First-principles data

compound  symmetry  theory  result
Hf3Co2Zn3  P-62m  r2SCAN meta-GGA  elastic constant C11 169 GPa; elastic constant C12 103 GPa; elastic constant C13 105 GPa; elastic constant C33 181 GPa; elastic constant C44 66.1 GPa
triclinic CuMg2(AsO4)2  P-1  r2SCAN meta-GGA  computed smallest valence-to-conduction band separation at the same k-point 1.99 eV